Simulation summary

| Compound | Case | Theory | Remark | Result |
|---|---|---|---|---|
| Si(100)-(2×1), with one H on each dimer atom | reaction Si-H* + EtOH → Si-OEt* + H2 (EtOH = ethanol), 1.18 nm² cell | optB88-vdW//r²SCAN+rVV10 | r2SCAN+rVV10 missed its lab check on barriers | transition-state energy relative to the adsorbed state 1.42 eV; ΔE‡ relative to the separated reactants 1.03 eV |
| gas-phase dissociative ionization e⁻ + InF3(NHMe2) → InF3 + HNMe2⁺ + 2 e⁻ | - | ωB97M-V//ωB97X-D3(BJ) | not checked against measurements | thermodynamic threshold (T = 0 K) 9.85 eV |
| low-cristobalite SiO2 (101) facet terminated by single silanols at 4.9/nm² | C atom (bonded to H and 2 C; one of 3 alike) of intact adsorbed MgCp2, adsorbate coverage of 0.61 per nm² | PBEsol ΔSCF on r²SCAN+rVV10 geometries | its lab check passed, but had no case like this; partly dissociated, with a bond stretched by over 18% | C 1s core ionization energy (relative to the vacuum level of the surface with no adsorbate, calibrated using one experimental peak) 289.27 eV |
| reaction Si(CH3)3(N(C(CH3)(NCH3))(CH3))* → Si(CH3)2(N(C(CH3)(NCH3))(CH3))* + CH3* on Cu(111) | - | rev-vdW-DF2 | this method missed its lab check | ETS − EIS, with the adsorbed reactant as initial state 1.56 eV; ETS relative to the gas-phase reactant 0.59 eV |
| gas-phase dissociative ionization e⁻ + AlMe2(iBu) → AlMe2 + iBu⁺ (rearranged) + 2 e⁻ | - | CCSD(T)//ωB97X-D3(BJ) | not checked against measurements | thermodynamic threshold (T = 0 K) 9.98 eV |
| amorphous In-Ga oxide (In:Ga = 1:1) | O atom (neighbours In at 2.14 Å (which has 6 O), In at 2.17 Å (6 O), In at 2.21 Å (5 O), In at 2.22 Å (5 O); 3.46 Å from the defect) at an O vacancy holding one H (charge +1; as H on metal; the missing O was bonded to 4 In; nearest metals In at 2.2 Å, In at 2.3 Å, In at 2.4 Å, In at 2.5 Å and In at 3.7 Å) | r2SCAN | not checked against measurements; a learned potential made the glass; without the cell's charged background, about 0.2 eV higher per unit of positive charge; with the core hole its sign may differ | initial-state O 1s core-level binding energy shift relative to the O average in the defect-free film 0.45 eV; change in the atom's initial-state O 1s binding energy on introducing the defect 0.70 eV |
| bare TiN(100) | phenylphosphonic acid adsorbed, 1.16 nm² cell | transition-state theory on rev-vdW-DF2//r²SCAN+rVV10 | not checked against measurements | Arrhenius activation energy for molecular desorption (250 °C) 1.68 eV; base-10 logarithm of the rate constant for desorption of the intact molecule in s⁻¹ at 150 °C 0.3; base-10 logarithm of the rate constant for desorption of the intact molecule in s⁻¹ at 250 °C 4.2; base-10 logarithm of the rate constant for desorption of the intact molecule in s⁻¹ at 350 °C 6.7; base-10 logarithm of the rate constant for desorption of the intact molecule in s⁻¹ at 450 °C 8.6 |
| Rh(C2H4)2Cp adsorbed on Rh(111) precovered with 5.1 H per nm² | A = 1.57 nm² | r²SCAN+rVV10//rev-vdW-DF2 | the same calculation in rev-vdW-DF2 missed its lab check on clean surfaces; the slab's lower magnetic state isn't used | formation energy (against Rh(C2H4)2Cp(g)) -1.74 eV; ΔE_ads relative to the clean surface (positive = weaker adsorption) 0.03 eV |
| second intermediate species formed when an aqueous HF2⁻ ion breaks the silicon–oxygen bond of the SiO2 model compound Si(OH)F2-OSiH3 | 4 further explicit waters, etchant at 1 mol/L, associative path; at this point: adduct | B3LYP-D4/C-PCM | - | distance between the central Si and the leaving O 1.793 Å |
| InGaZnO4 (amorphous, quench rate = 270 K/ps) | O atom (bonded to 1 Ga and 2 Zn; 3.97 Å from the defect) at an O vacancy (charge 0; the missing O was bonded to 1 In, 1 Ga and 2 Zn; nearest metals Zn at 1.8 Å, Ga at 1.9 Å, In at 2.0 Å, Zn at 2.5 Å and Zn at 3.7 Å) | LAK on r²SCAN geometries | such values missed their lab check; a learned potential made the glass | ¹⁷O quadrupolar coupling constant C_Q 4.48 MHz |
| hydroxylated monoclinic ZrO2 (-111) surface with a bridging OH density of 4.5 nm⁻² | reaction O-H* + Hf(NMe2)4 → O-Hf(NMe2)3* + HNMe2 (Hf(NMe2)4 = tetrakis(dimethylamido)hafnium) at a full inhibitor layer of butanethiol (bound by BuSH + OH* → C4H9S* + H2O; 3.0 per nm²), less one molecule per cell,, cell footprint 1.33 nm², gas pressure set to 10 Pa | transition-state theory on optB88-vdW//r²SCAN+rVV10 | not checked against measurements; an unconfirmed saddle; the separated products may be too high; with estimated vibrations | lg(r_net / s⁻¹) per site, competing pathways excluded, T = 150 °C 0.5; lg(r_net / s⁻¹) per site, competing pathways excluded, T = 250 °C -1.2; lg(r_net / s⁻¹) per site, competing pathways excluded, T = 350 °C -2.3 |
| CsCl-type AgZn | grain-boundary-free, perfectly rough surfaces (p = 0), orientationally averaged | PBEsol + a Boltzmann size-effect model | not checked against measurements; its bulk resistivity comes from a calculation that missed its lab check | ρ_film (5 nm, 295 K) 12.6 uOhm cm; ρ_film (10 nm, 295 K) 9.05 uOhm cm; ρ_film (20 nm, 295 K) 7.12 uOhm cm; ρ_film (50 nm, 295 K) 5.93 uOhm cm |